Simulation summary

- one-dimensional long-period superstructure PdCu3 in P4/mmm, no. 123: WC density of states N(E) averaged over approximately EF ± 0.4 eV 0.303 states/eV per atom
- Hf2 Se10 Ta2 Ti1 in P3m1, no. 156, (0001) plane strained biaxially by +0.5%: PBE+D3(BJ) density of states N(E) averaged over approximately EF ± 0.4 eV 0.356 states/eV per atom, E(ε) − E(0) 0.464 meV/atom, mean in-plane stress (negative in compression) 0.683 GPa